{"compound": "eta-Cr3Nb3C", "system": "Hf_Nb center, 1 in 12", "method": "r²SCAN", "ΔE_sub [eV]": -0.03}
{"compound": "Nb4Ta3C2N5", "space_group": "P3m1, No. 156", "method": "r2SCAN+SOC", "average DOS within approximately ±0.4 eV of the Fermi level [states/eV per atom]": 0.363}
{"compound": "Co4RuZr5", "space_group": "P4/mmm, No. 123", "method": "GGA-PBEsol", "E_form [eV per atom]": -0.36}
{"compound": "Ti2Si3", "space_group": "P6_3/mmc, No. 194", "system": "Zr_Ti center, 1 in 16", "method": "AM05", "average DOS within approximately ±0.4 eV of the Fermi level [states/eV per atom]": 0.558}
{"compound": "phosphorus pentabromide (PBr5)", "space_group": "Pbcm, No. 57", "system": "(001) surface, 8.4 Å film", "method": "GGA-PBEsol", "electron affinity (EA) [eV]": 4.37}
{"compound": "HfMgN2", "space_group": "R-3m, No. 166", "method": "GGA-PBEsol", "lattice constant a [angstrom]": 3.166, "lattice constant c [angstrom]": 15.27, "volumetric mass density [g/cm3]": 8.677, "average nearest-neighbour interatomic distance [angstrom]": 2.208, "minimum nearest-neighbour distance [angstrom]": 2.188}
{"compound": "Al4Pt2W", "space_group": "C2/m, No. 12", "method": "r²SCAN", "calculated band gap E_g [eV]": 0.00}
{"compound": "Ga4In4Se7Te", "space_group": "P1, No. 1", "system": "neutral V_In center (site 2 of 4), 32-atom cell, from the pure elements", "method": "r2SCAN+D4", "remark": "doubtful: it includes the strain energy of another functional's geometry", "E_form [eV]": 3.07}
{"compound": "Sr2NiO3Cl", "space_group": "P4/nmm", "system": "(100) surface, 7.6 Å film", "method": "HISS", "calculated band gap E_g [eV]": 1.54}
{"compound": "BaFeCoP2", "space_group": "I-4m2", "method": "LDA (VWN)", "average DOS within approximately ±0.2 eV of the Fermi level [states/eV per atom]": 0.458}
{"compound": "K5AuO2Te", "space_group": "P4/mmm", "system": "Pt substituting for Au, 1 in 4", "method": "r²SCAN", "lattice constant a [angstrom]": 5.383, "lattice constant c [angstrom]": 9.198, "average bond length at the dopant site (2 nearest neighbors) [angstrom]": 1.937, "volume change per atom [%]": -0.298}
{"compound": "SrBaO2", "space_group": "P-6m2, No. 187", "system": "(11-20) surface, 7.3 Å film", "method": "GGA-PBEsol", "IP [eV]": 1.98}